DFT (PBEsol) gives cubic HfPdCuSn (space group F-43m, No. 216) a volume of 16.7 Å³/atom.

r2SCAN+rVV10 predicts that tetragonal ZnMnP (space group P4/nmm, No. 129) (remark: doubtful: it includes the strain energy of another functional's geometry) has a formation energy of -0.32 eV/atom.